DFT results

According to r2SCAN with a full core hole, an O atom (of a hydroxyl; neighbours In at 2.09 Å (which has 6 O), In at 2.15 Å (6 O); H at 1.002 Å; 1.0 Å from the defect) at interstitial H (charge +1; as a hydroxyl; nearest metals In at 2.5 Å, In at 2.5 Å, In at 3.0 Å, In at 3.0 Å and In at 3.0 Å) in amorphous In-Ga-Zn oxide (In:Ga:Zn = 5:1:3) (remark: such values missed their lab check; a learned potential made the glass) has a shift of the onset of the O K-edge absorption (relative to the same atom without the defect) of 1.64 eV and a shift of the centroid of the O K-edge absorption (relative to the same atom without the defect) of 1.26 eV.
According to r2SCAN with half a core hole, an O atom (neighbours Ga at 1.88 Å (which has 4 O), In at 2.10 Å (4 O), In at 2.12 Å (5 O); 2.56 Å from the defect) at an O vacancy (charge +2; the missing O was bonded to 3 In; nearest metals In at 2.6 Å, In at 2.6 Å, In at 2.7 Å, In at 3.1 Å and In at 3.5 Å) in amorphous 3:1:1 indium-gallium-zinc oxide (remark: such values missed their lab check; a learned potential made the glass) has a shift of the onset of the O K-edge absorption (relative to the same atom without the defect) of -0.21 eV and a shift of the centroid of the O K-edge absorption (relative to the same atom without the defect) of -0.26 eV.
According to LAK with a full core hole on r2SCAN geometries, an O atom (neighbours Zn at 1.84 Å (which has 3 O), Ga at 1.86 Å (4 O), Zn at 1.90 Å (4 O); 3.05 Å from the defect) at an O vacancy (charge +2; the missing O was bonded to 2 Ga and 1 Zn; nearest metals Zn at 2.8 Å, Ga at 3.0 Å, Ga at 3.1 Å, Ga at 3.1 Å and Zn at 3.1 Å) in amorphous InGaZnO4 of low density (5.24 g/cm³) (remark: such values missed their lab check; a learned potential made the glass; includes a lasting rearrangement of the glass) has a shift of the onset of the O K-edge absorption (relative to the same atom without the defect) of -0.05 eV and a shift of the centroid of the O K-edge absorption (relative to the same atom without the defect) of -0.04 eV.
According to LAK with a full core hole on r2SCAN geometries, an O atom (of a hydroxyl; neighbours Zn at 2.04 Å (which has 4 O), In at 2.21 Å (6 O), In at 2.25 Å (6 O); H at 1.008 Å; 1.01 Å from the defect) at interstitial H (charge +1; as a hydroxyl; nearest metals In at 2.3 Å, Zn at 2.5 Å, In at 2.6 Å, In at 2.6 Å and In at 2.9 Å) in amorphous In-Zn mixed oxide with a molar In-to-Zn ratio of 1:1 (remark: such values missed their lab check; a learned potential made the glass) has a shift of the onset of the O K-edge absorption (relative to the same atom without the defect) of 1.94 eV and a shift of the centroid of the O K-edge absorption (relative to the same atom without the defect) of 0.97 eV.
At the r2SCAN with half a core hole level, an O atom (neighbours In at 2.10 Å (which has 5 O), In at 2.21 Å (6 O), In at 2.21 Å (6 O); 2.48 Å from the defect) at an O vacancy (charge +2; the missing O was bonded to 3 In; nearest metals In at 2.5 Å, In at 2.7 Å, In at 2.8 Å, In at 2.9 Å and In at 3.6 Å) in In₂O₃ with an amorphous structure (remark: such values missed their lab check; a learned potential made the glass) shows a shift of the onset of the O K-edge absorption (relative to the same atom without the defect) of -0.51 eV and a shift of the centroid of the O K-edge absorption (relative to the same atom without the defect) of -0.30 eV.
At the LAK with a full core hole on r2SCAN geometries level, an O atom (neighbours In at 2.02 Å (which has 5 O), In at 2.04 Å (5 O), In at 2.15 Å (4 O); 3.19 Å from the defect) at an O vacancy (charge 0; the missing O was bonded to 2 In and 1 Ga; nearest metals In at 1.7 Å, In at 1.8 Å, Ga at 2.2 Å, In at 3.6 Å and Zn at 3.8 Å) in amorphous 10:1:1 indium-gallium-zinc oxide (remark: such values missed their lab check; a learned potential made the glass; it may ionize in a larger cell) shows a shift of the onset of the O K-edge absorption (relative to the same atom without the defect) of -0.58 eV and a shift of the centroid of the O K-edge absorption (relative to the same atom without the defect) of 0.02 eV.
At the LAK with a full core hole on r2SCAN geometries level, an O atom (neighbours In at 2.12 Å (which has 6 O), In at 2.17 Å (5 O), In at 2.26 Å (6 O), In at 2.27 Å (5 O); 2.76 Å from the defect) at an O vacancy (charge +2; the missing O was bonded to 2 In and 1 Ga; nearest metals In at 2.4 Å, In at 2.5 Å, Ga at 3.0 Å, In at 3.2 Å and Ga at 3.4 Å) in amorphous In-Ga mixed oxide with a molar In-to-Ga ratio of 3:1 (remark: such values missed their lab check; a learned potential made the glass) shows a shift of the onset of the O K-edge absorption (relative to the same atom without the defect) of -0.06 eV and a shift of the centroid of the O K-edge absorption (relative to the same atom without the defect) of 0.09 eV.
According to r2SCAN with a full core hole, an O atom (of a hydroxyl; neighbours Ga at 1.86 Å (which has 4 O), Zn at 1.91 Å (4 O); H at 1.005 Å; 1.0 Å from the defect) at interstitial H (charge +1; as a hydroxyl; nearest metals Zn at 2.4 Å, Ga at 2.5 Å, Zn at 2.6 Å, Zn at 2.8 Å and Zn at 2.9 Å) in amorphous 1:3:6 indium-gallium-zinc oxide (remark: such values missed their lab check; a learned potential made the glass) has a shift of the onset of the O K-edge absorption (relative to the same atom without the defect) of 2.02 eV and a shift of the centroid of the O K-edge absorption (relative to the same atom without the defect) of 1.11 eV.
At the r2SCAN with a full core hole level, an O atom (of a hydroxyl; neighbours Ga at 1.90 Å (which has 4 O), In at 2.28 Å (6 O), In at 2.56 Å (7 O); H at 0.979 Å; 0.98 Å from the defect) at interstitial H (charge +1; as a hydroxyl; nearest metals Ga at 2.4 Å, In at 2.7 Å, Ga at 3.0 Å, Ga at 3.0 Å and In at 3.1 Å) in amorphous In-Ga mixed oxide with a molar In-to-Ga ratio of 1:1 (remark: such values missed their lab check; a learned potential made the glass) shows a shift of the onset of the O K-edge absorption (relative to the same atom without the defect) of 1.75 eV and a shift of the centroid of the O K-edge absorption (relative to the same atom without the defect) of 1.25 eV.
At the r2SCAN with a full core hole level, an O atom (neighbours Ga at 1.86 Å (which has 4 O), In at 2.13 Å (5 O), In at 2.23 Å (5 O), In at 2.31 Å (6 O); 2.62 Å from the defect) at an O vacancy (charge +2; the missing O was bonded to 1 In and 2 Ga; nearest metals Ga at 2.0 Å, In at 2.4 Å, Ga at 2.6 Å, Zn at 2.6 Å and In at 3.2 Å) in amorphous 1:2:1 indium-gallium-zinc oxide (remark: such values missed their lab check; a learned potential made the glass; includes a lasting rearrangement of the glass) shows a shift of the onset of the O K-edge absorption (relative to the same atom without the defect) of 0.51 eV and a shift of the centroid of the O K-edge absorption (relative to the same atom without the defect) of 0.22 eV.
According to r2SCAN with a full core hole, an O atom (of a hydroxyl; neighbours Zn at 1.98 Å (which has 5 O), In at 2.06 Å (5 O); H at 0.985 Å; 0.98 Å from the defect) at interstitial H (charge +1; as a hydroxyl; nearest metals Zn at 2.5 Å, In at 2.5 Å, In at 2.6 Å, Ga at 2.7 Å and In at 3.1 Å) in amorphous 2:1:1 indium-gallium-zinc oxide (remark: such values missed their lab check; a learned potential made the glass) has a shift of the onset of the O K-edge absorption (relative to the same atom without the defect) of 1.74 eV and a shift of the centroid of the O K-edge absorption (relative to the same atom without the defect) of 1.01 eV.
According to LAK with a full core hole on r2SCAN geometries, an O atom (neighbours Zn at 1.92 Å (which has 3 O), Zn at 2.05 Å (4 O), Zn at 2.06 Å (4 O), In at 2.18 Å (5 O); 2.78 Å from the defect) at an O vacancy (charge +2; the missing O was bonded to 4 Zn; nearest metals Zn at 2.4 Å, Zn at 2.5 Å, Zn at 2.5 Å, Zn at 2.6 Å and Zn at 2.8 Å) in amorphous In-Zn mixed oxide with a molar In-to-Zn ratio of 1:3 (remark: such values missed their lab check; a learned potential made the glass) has a shift of the onset of the O K-edge absorption (relative to the same atom without the defect) of 0.09 eV and a shift of the centroid of the O K-edge absorption (relative to the same atom without the defect) of -0.15 eV.